detailed balance with unit sticking on rev-vdW-DF2 predicts that CH3CH2CH3 on the (001) face of Al/Cu-terminated η2-CuAl in the b < c < a setting (remark: this method missed its lab check on binding energies) has a log10 of the desorption rate constant in s⁻¹ (200 °C) of 12.1, a log10 of the desorption rate constant in s⁻¹ (300 °C) of 12.5 and a log10 of the desorption rate constant in s⁻¹ (400 °C) of 12.7.
r2SCAN meta-GGA predicts that K replacing Si in tetragonal ZrSiO4 (space group I41/amd) has a Bader charge of the K atom (defect charge +2) of 0.80 e, a Bader charge of the K atom (defect charge +1) of 0.80 e, a Bader charge of the K atom (defect charge 0) of 0.80 e, a Bader charge of the K atom (defect charge -1) of 0.80 e and a Bader charge of the K atom (defect charge -3) of 0.77 e.
PBEsol on HSE06 geometries gives Cl replacing O next to Hf replacing Al in alpha-Al2O3 (space group R-3c) (charge +1, spin 1/2, about C1 symmetry, nucleus: Cl with 3 Al at 2.13 to 2.27 Å and 1 Hf at 2.37 Å, part of the defect, 2.37 Å from the atom with the most spin) a quadrupole coupling eQVzz/h of ³⁵Cl of 14.1 MHz and a net spin on the atom (in its Voronoi cell) of 0.072 electrons.
transition-state theory with Eckart tunneling on r2SCAN-D4//ωB97X-D3(BJ) gives the vapor-phase ligand metathesis of InCl3 with GeH4 giving InHCl2 and GeH3Cl (remark: not checked against measurements) a log10 of the rate constant in cm³ molecule⁻¹ s⁻¹ (100 °C, high-pressure limit) of -23.6, a log10 of the rate constant in cm³ molecule⁻¹ s⁻¹ (200 °C, high-pressure limit) of -21.3, a log10 of the rate constant in cm³ molecule⁻¹ s⁻¹ (300 °C, high-pressure limit) of -19.7 and a log10 of the rate constant in cm³ molecule⁻¹ s⁻¹ (400 °C, high-pressure limit) of -18.6.
CCSD(T)//ωB97X-D3(BJ) gives the gas-phase ligand exchange MoO2I2 + BCl3 → MoO2ClI + BCl2I (remark: not checked against measurements) a reaction enthalpy at 298 K of 31.3 kJ/mol.
DFT (PBEsol) predicts that the band of the symmetric Si-O stretch of O bonded to two Si (mixed with the symmetric Si-O stretch of O bonded to C and Si; skeletal bend at Si bonded to four O; one mode per cell) at the reacting site after the step O-H* + Si(nPr)(OMe)3 → O-Si(OMe)3* + C3H8 on α-cristobalite SiO2(101) with 4.9 single silanols per nm² (1.6 nm² cell) (remark: such values missed their lab check in r2SCAN+rVV10; the product may have lower forms) has a harmonic wavenumber of 768 cm-1.
RPBE on r2SCAN+rVV10 geometries gives the TiN/o-HfO2/TiN stack in short circuit ((001)-oriented Pca2_1 film, Ti-terminated (111) electrodes) (8 cation planes thick, rock-salt TiN strained to fit the film, abrupt single-domain model, polarization counted from cubic fluorite, with 1/2 F added for each outermost cation at its top interface, polarized away from the top interface) (remark: the same calculation in HSE06 missed its lab check) an electron barrier (interface that the polarization points away from) of 1.24 eV, an electron barrier (interface that the polarization points toward) of 1.19 eV, a hole barrier (interface that the polarization points away from) of 3.33 eV and a hole barrier (interface that the polarization points toward) of 3.38 eV.
r2SCAN+rVV10 gives a top Hf atom (originally bonded to 6 F) carrying 1 N2H4 on HfF4(100) (1.52 nm² cell) a Bader charge of the Hf atom of 2.90 e, a total Bader charge of the ligands of 0.18 e, an outward displacement of the Hf atom of 0.06 Å, a length of the Hf atom's shortest bond to the surface of 2.03 Å and a number of the Hf atom's remaining bonds to the surface of 5.
HSE06 on r2SCAN geometries gives an O atom (bonded to 4 Zn; 3.21 Å from the defect) at an O vacancy holding one H (charge +1; as H on metal; the missing O was bonded to 2 In and 2 Zn; nearest metals Zn at 1.7 Å, In at 2.0 Å, In at 2.6 Å, Zn at 2.8 Å and Zn at 3.0 Å) in amorphous oxide with a metal composition of In:Ga:Zn = 5:1:6 (remark: such values missed their lab check; a learned potential made the glass) a quadrupole coupling C_Q of ¹⁷O of 2.75 MHz.
HSE06 hybrid DFT predicts that Be replacing Si in zincblende SiC (spin-polarized, total moment 2 μB at charge state 0 and 1 μB at charge state -1) (remark: the spin is unsure; the carrier changes its orbital on the way; from an extrapolated curve; such barriers missed their lab check, and real ones can be far lower) has a Marcus capture barrier (electron capture at charge 0) of 1.14 eV, a classical capture barrier from the configuration-coordinate curves (hole capture at charge -1) of 0.01 eV and a Marcus capture barrier (hole capture at charge -1) of 0.00 eV.
r2SCAN meta-GGA gives a substitutional S dopant in cubic Mo (space group Im-3m) (supercell with 108 lattice sites) a Bader charge of S of -1.04 e, a shortest S-Mo distance of 2.60 Å, a displacement of S off the lattice site of 0.20 Å, a coordination number of S of 8, a relaxation volume of -2.4 Å³ and a lowest principal value of the elastic dipole tensor of -4.3 eV.
DD-PBE0 on HSE06 geometries predicts that a substitutional Se dopant next to a Ni interstitial defect in Si (charge +1, spin 1/2, about Cs symmetry, nucleus: Ni with 5 Si at 2.31 to 2.41 Å and 1 Se at 2.43 Å, part of the defect, 4.6 Å from the atom with the most spin) (remark: transition-metal guests' couplings missed their lab check; probably depends on the cell's size) has an isotropic ⁶¹Ni hyperfine coupling a of -162 MHz and an axial ⁶¹Ni hyperfine coupling b (A∥ = a + 2b) of 3.17 MHz.
r2SCAN on r2SCAN+rVV10 geometries predicts that a Si atom (in C5H16NSi, which has no bond to the surface; bonded to 3 C and N) of reacted SiMe3(NMe2) (turned into C5H16NSi (with H from the slab, with no bond to the surface)) on GaAs(100)-(2×2), ending in As dimers with one H each (surface concentration Γ = 0.78 nm⁻²) (remark: other products may be lower) has a Bader charge of Si (ground state) of 2.83 e, a Bader charge of Si (with the core hole, counting its charge) of 1.99 e and an adsorbate's gain of Bader electrons with the core hole (which overstates the charge transfer) of 0.15.
DD-r2SCAN predicts that Cu on La's site in hexagonal La2O3 (space group P-3m1) (net spin 1 μB at charge +1 and 0 μB at charge 0) (remark: it has rearranged away from the named sites; the same atoms are lower as another defect; such values missed their lab check) has a relaxation energy (charge +1, from the geometry of charge 0) of 1.04 eV, a Huang Rhys factor (charge +1, from the geometry of charge 0) of 38, an effective phonon energy (charge +1, along the +1/0 configuration coordinate) of 22 meV, a relaxation energy (charge 0, from the geometry of charge +1) of 1.20 eV, a Huang Rhys factor (charge 0, from the geometry of charge +1) of 41 and an effective phonon energy (charge 0, along the +1/0 configuration coordinate) of 24 meV.
r2SCAN meta-GGA gives N at the coincidence interface of Cu(111) with Al-terminated α-Al2O3(0001) (most stable site, one solute atom per 0.72 nm², matched at 13:4 surface cells, rotated by 13.9°, Al2O3 strained by -4.2% and -4.2%) (remark: an idealized interface, with no sites tried inside the Al2O3) a shortest N-Al distance from the solute of 1.82 Å, a shortest N-Cu distance from the solute of 1.87 Å, a Bader charge of the N solute of -1.48 e and a Voronoi volume of the N solute of 9.6 Å³.
B3LYP-D4/C-PCM predicts that the second transition state in the aqueous cleavage of the Si-O bond of Si(OH)3-OTi(OH)3 (a cluster model of a silicate of Ti) by HF (3 further explicit waters, etchant at 1 mol/L, associative path; at this point: Si-O breaks) has a Si-O distance (bond to the leaving group) of 2.170 Å and a magnitude of the imaginary frequency of 162 cm-1.